{"compound": "Ba3Au3Sn8", "space_group": "C2/m", "method": "r2SCAN", "Ba 5d PDOS at EF (states/eV/Ba atom)": 0.28, "Au 5d PDOS at EF (states/eV/Au atom)": 0.072, "Sn 5s PDOS at EF (states/eV/Sn atom)": 0.028, "Sn 5p PDOS at EF (states/eV/Sn atom)": 0.32}
{"compound": "BaCaAg2Zn2", "space_group": "P-3m1", "method": "r2SCAN", "width of the hyperbolic region [eV]": 0.00, "average interband dielectric loss factor ε″ over the 800–2500 nm band": 31}
{"compound": "CsIr(PO4)2", "space_group": "C2/m", "method": "r2SCAN shifted to the HSE06 gap", "refractive index extrapolated to infinite wavelength": 2.27, "high-frequency dielectric constant": 5.14, "index of refraction at 589 nm": 3.00, "long-wavelength Δn": 0.511, "birefringence (λ = 589 nm)": 2.308, "absorption threshold for vertical transitions at α = 1 μm⁻¹ [eV]": 1.55}
{"compound": "CaCu2In5", "space_group": "Immm", "method": "r2SCAN", "width of the hyperbolic region [eV]": 0.00, "average interband dielectric loss factor ε″ over the 800–2500 nm band": 51}
{"compound": "ScPt12Sn3", "space_group": "P4/mmm", "method": "r2SCAN", "ρλ along the worst axis [×10⁻¹⁶ Ω m²]": 45.2}
{"compound": "Rb2Zn3RuF12", "space_group": "R-3m", "method": "r2SCAN shifted to the HSE06 gap", "refractive index extrapolated to infinite wavelength": 1.51, "high-frequency dielectric constant": 2.27, "index of refraction at 589 nm": 1.53, "long-wavelength Δn": 0.002, "birefringence (λ = 589 nm)": 0.007, "absorption threshold for vertical transitions at α = 1 μm⁻¹ [eV]": 2.64}
{"compound": "IrAsBr2", "space_group": "P3m1", "method": "r2SCAN+rVV10", "me* (∥ ab) [m_0]": 0.48, "c-axis electron effective mass [m_0]": 0.55}
{"compound": "K4Sc3UTe8", "space_group": "R-3m", "method": "r2SCAN+rVV10", "Sc magnetic moment [Bohr magnetons]": 0.03, "U magnetic moment [Bohr magnetons]": 2.73}
{"compound": "Cs2TlMn2Cl7", "space_group": "I4/mmm", "method": "r2SCAN+U+rVV10", "electron effective mass m* [m_0]": 4.40}
{"compound": "YHfCoAs2", "space_group": "P6_3mc", "method": "r2SCAN", "bandgap pressure coefficient αP [meV/GPa]": -6.7, "calculated derivative of the band gap with respect to ln V [eV]": 0.81, "calculated volume deformation potential of the minimum direct band gap [eV]": 0.83, "incompressibility K [GPa]": 120}
{"compound": "Hf2V3Ru", "space_group": "P6_3/mmc", "method": "r2SCAN", "calculated bandgap energy [eV]": 0.0}
{"compound": "SmAuBi2", "space_group": "P4/nmm", "method": "r2SCAN+rVV10", "400–700 nm absorption cross section per volume of a sphere in water in the small-particle limit [μm²/μm³]": 13, "700–1350 nm absorption cross section per volume of a sphere in water in the small-particle limit [μm²/μm³]": 3.8}
{"compound": "Y4CN", "space_group": "Imma", "method": "r2SCAN", "R at λ = 450 nm [%]": 24, "R at λ = 550 nm [%]": 42, "R at λ = 633 nm [%]": 39, "R at λ = 650 nm [%]": 39}
{"compound": "K2BO2(OH)", "space_group": "Pnma", "method": "r2SCAN", "mean Bader effective charge QB of K [e]": 0.85, "mean Bader effective charge QB of H [e]": 0.61, "mean Bader effective charge QB of B [e]": 2.38, "mean Bader effective charge QB of O [e]": -1.57}
{"compound": "Tl2UBr6", "space_group": "P-1", "method": "r2SCAN+rVV10", "mean atomic volume [Å3/atom]": 34}
{"compound": "Ti2VB2", "space_group": "Immm", "method": "r2SCAN", "average volume of titanium atoms by Bader partitioning [Å³]": 9.9, "average volume of vanadium atoms by Bader partitioning [Å³]": 12.2, "average volume of boron atoms by Bader partitioning [Å³]": 12.1}